| Crystal | Space group | System | Theory | Remark | CBM effective mass [mₑ] | measured |
|---|---|---|---|---|---|---|
| CdMgC2S6 | R-3 | +1% equibiaxial strain in (0001) | DFT (r2SCAN) | - | 0.55 | - |
| Pb3ZrTi2O9 | Cmmm | - | DFT (LDA) | - | 0.66 | - |
| GaAl3N4 | Pm | - | DFT (LDA) | - | 0.29 | - |
| wurtzite AlSb | - | - | DFT (LDA) | - | 0.15 | AlSb (F-43m): electron mass = 0.3 m_e (mean value) |
| cubic LaAlO3 | - | +2% equibiaxial strain in (111) | DFT-PBEsol | - | 0.56 | - |
| GaAlPSb | I212121 | [100], [001] shear strain component = +3.6% | DFT-PBE | - | 0.09 | - |
| SiO2 | Pna21 | - | optB88-vdW | - | 0.55 | SiO2 (amorphous): electron mass = 0.5 m_e (film, tunnelling effective mass, thermally grown thin oxide, Fowler-Nordheim tunnelling) |
| BaSrTi2O6 | I4mm | -1.2% equibiaxial strain in (001) | DFT-PBEsol | - | 0.57 | - |
| AlB3N4 | Imm2 | pressurized to 1.5 GPa | r2SCAN+D3(BJ) | - | 0.62 | - |
| Tl6SiGeF14 | Cmmm | pressurized to 6 GPa | DFT (r2SCAN) | - | 0.48 | - |
| Ge5SnN8 | Pm | -1% equibiaxial strain in (100) | DFT-PBEsol | - | 0.21 | - |
| SnGe3Se3Te | Pm | - | LDA (VWN) | doubtful: the gap is so narrow that the bands may be inverted | 0.24 | - |